Calculations on Sc on Hf's site next to Ti on Hf's site in HfO2 (space group Pca21) (charge 0, spin 1/2, about C1 symmetry, nucleus: Hf with 7 O at 2.03 to 2.26 Å, 4.65 Å from the atom with the most spin) with PBEsol on HSE06 geometries (remark: a lower, rearranged state exists; the electron may be partly the host's own) yield a net spin on the atom (in its Voronoi cell) of 0.001 electrons.